Calculated properties

r2SCAN with spin–orbit coupling predicts that electron transport in Zn2CdMg2S5 (I-4m2, #119) has a S at carrier concentration 1e+18 cm⁻³ and T = 300 K of -307 μV/K, a S at carrier concentration 1e+19 cm⁻³ and T = 300 K of -131 μV/K and a S at carrier concentration 1e+20 cm⁻³ and T = 300 K of -35 μV/K.